{"compound": "CaFeNiAs₂", "system": "(100) surface slab, around 8 Å in thickness", "method": "PBEsol+DMFT", "remark": "not the ground state", "maximum dynamically screened moment of a d shell in the paramagnetic state [μB]": 1.663, "max. d-shell μ_inst [μB]": 2.180, "ratio of the quasiparticle effective mass to the band mass": 2.772}
{"compound": "TiBr₂", "space_group": "C2/m", "system": "nanosheet, 4 ML", "method": "rev-vdW-DF2", "IP [eV]": 4.49}
{"compound": "LaRh₂Si₂N (100)", "space_group": "I4/mmm", "system": "thickness t = 8.0 Å", "method": "SOGGA", "workfunction [eV]": 3.98}
{"compound": "SrMg₂H₆", "space_group": "P4/mmm", "system": "antimony substituting for magnesium (Sb_Mg), 1 of 8 replaced", "method": "PBEsol+D3", "net magnetic moment of the simulation cell (spin only) [μB]": 1, "highest spin magnetic moment among all atomic sites [μB]": 0.357}
{"compound": "Y₂ScTe₂", "space_group": "P4/mbm", "system": "hafnium substituting for yttrium (Hf_Y), 1 of 12 replaced", "method": "AM05", "remark": "doubtful: it includes the strain energy of another functional's geometry", "substitutional energy [eV]": 1.45}
{"compound": "TiPdIn", "space_group": "P6₃/mmc", "system": "neutral nitrogen in an interstitial position (Nᵢ), 36-atom supercell, referenced to the pure elements", "method": "hybrid DFT (HSE06)", "remark": "doubtful: it includes the strain energy of another functional's geometry", "formation enthalpy [eV]": 0.03}
{"compound": "Zr3FeN", "space_group": "Cmcm", "system": "Al substituting for Fe, 1 in 6", "method": "GAM", "remark": "doubtful: it includes the strain energy of another functional's geometry", "substitutional energy [eV]": -1.41}
{"compound": "ZrMoN₂", "space_group": "Pnma", "method": "r2SCAN+SOC", "remark": "doubtful: it includes the strain energy of another functional's geometry", "heat of formation [eV atom⁻¹]": -1.29}
{"compound": "YIr₄Ge₆", "space_group": "I4̄2m", "system": "neutral hydrogen in an interstitial position (Hᵢ), cell size N_atoms = 33", "method": "hybrid DFT (HSE06)", "average DOS within approximately ±0.4 eV of the Fermi level [states/eV per atom]": 0.196}
{"compound": "Co₄Ni₃", "space_group": "P6₃/m", "method": "hybrid DFT (HSE06)", "calculated E_gap [eV]": 0.00}
{"compound": "In₂Ga₂BAs₅", "space_group": "R3m", "method": "DFT-PBEsol", "V/N [Å³ per atom]": 23.0}
{"compound": "2H-NbSe₂", "system": "hafnium substituting for niobium (Hf_Nb), 1 of 8 replaced", "method": "r2SCAN+D3(BJ)", "remark": "doubtful: the cells may differ in a second way, such as a distortion that only some of them made, so their differences needn't come from the stated change", "substitutional energy [eV]": -0.81}
{"compound": "stannite Cu₂CdSnSe₄", "space_group": "I4̄2m", "system": "hafnium substituting for tin (Hf_Sn), 1 of 4 replaced", "expt.": "undoped Cu2CdSnSe4 (stannite, I-42m): band gap = 0.94 eV (direct)", "method": "DFT (r2SCAN)", "calculated width of the largest electronic gap close to E_F [eV]": 0.252, "calculated energy separation between the highest filled and lowest empty states [eV]": 0.252}
{"compound": "Ti2Nb3N5", "space_group": "C2/m", "system": "(100) surface, 10.2 Å film", "method": "hybrid DFT (HSE06)", "calculated E_gap [eV]": 0.00}
{"compound": "BaCu2InSe4", "space_group": "I-42m", "method": "DFT-PBEsol", "average DOS within approximately ±0.4 eV of the Fermi level [states/eV per atom]": 0.306}
{"compound": "Sc₅Si₃", "space_group": "P6₃/mcm", "system": "barium substituting for scandium (Ba_Sc) (8-fold site), 1 of 20 replaced", "method": "PET-OMAD-S (machine-learned potential)", "substitutional energy [eV]": 3.35}
{"compound": "Pt₂CuAl", "space_group": "P4/mmm", "system": "tin substituting for platinum (Sn_Pt), 1 of 16 replaced", "method": "DFT-PBEsol", "average DOS within approximately ±0.4 eV of the Fermi level [states/eV per atom]": 0.284}
{"compound": "CaNiIn₂", "system": "(001) surface slab, approximately 8 Å thick, with Al on the outermost In sites", "method": "AM05", "calculated E_gap [eV]": 0.00}
{"compound": "CaIrO₄ (010)", "space_group": "P2₁/c", "system": "thickness t = 10.3 Å", "method": "r2SCAN+D3(BJ)-ATM", "remark": "doubtful: it includes the strain energy of another functional's geometry", "E_surf [J/m2]": 1.05}
{"compound": "Sr₂Rh₅Zn₅", "space_group": "Pmmm", "system": "neutral argon in an interstitial position (Arᵢ), cell size N_atoms = 24", "method": "HSE12", "average DOS within approximately ±0.4 eV of the Fermi level [states/eV per atom]": 0.301}
{"compound": "La₄InGa₂", "space_group": "R3̄m", "method": "DFT (r2SCAN)", "heat of formation [eV atom⁻¹]": -0.50}
{"compound": "Sn₃SbBi₃", "space_group": "P1̄", "system": "neutral tin vacancy (V_Sn) (site 2 of 3), cell size N_atoms = 28", "method": "DFT-PBEsol", "average outward displacement of the defect's nearest neighbors [Å]": -0.231, "largest displacement of a host atom [Å]": 0.586}
{"compound": "Sc₄AuGa₃ (110)", "space_group": "P4/mmm", "system": "thickness t = 11.8 Å", "method": "DFT-PBEsol", "average DOS within approximately ±0.2 eV of the Fermi level [states/eV per atom]": 0.825}
{"compound": "CdZn₂SSe₂ (100)", "space_group": "I4̄m2", "system": "thickness t = 6.0 Å", "method": "HISS", "calculated lowest direct band-gap energy E_dir [eV]": 2.974}
{"compound": "RhCo₃", "space_group": "Pm3̄m", "method": "BLYP", "remark": "doubtful: it includes the strain energy of another functional's geometry", "heat of formation [eV atom⁻¹]": 0.11}
{"compound": "Mg4ZrAg5", "space_group": "P4/mmm", "system": "(101) surface, 12.4 Å film", "method": "HSE12s", "calculated E_gap [eV]": 0.00}
{"compound": "Cr₅Te₆Se₂", "space_group": "C2/m", "method": "SCAN", "average DOS within approximately ±0.4 eV of the Fermi level [states/eV per atom]": 0.291, "spin polarisation near the Fermi level [%]": 56.07, "highest spin magnetic moment among all atomic sites [μB]": 3.353}
{"compound": "Ni₂AuAgSn₄", "space_group": "C2/m", "method": "DFT-PBEsol", "average DOS within approximately ±0.4 eV of the Fermi level [states/eV per atom]": 0.449}
{"compound": "SrPtCuAl₅", "space_group": "Imm2", "method": "rev-vdW-DF2", "calculated E_gap [eV]": 0.00}
{"compound": "Rh₇Co₂", "space_group": "P3̄1m", "method": "DFT-PBEsol", "remark": "not the ground state", "transverse wave speed c_T in a polycrystalline solid [km/s]": 3.574, "Debye temperature Θ_D from the average sound velocity [K]": 503.8}
{"compound": "Mo₄CrW₃Mn₄Al₄", "space_group": "P4̄3m", "method": "DFT-PBEsol", "remark": "not the ground state", "B_0 [GPa]": 201}
{"compound": "PtSeTe", "space_group": "C2/m", "system": "neutral Pt vacancy (next to 3 Se and 3 Te), 36-atom cell", "method": "r2SCAN+D3(BJ)", "average DOS within approximately ±0.4 eV of the Fermi level [states/eV per atom]": 0.305}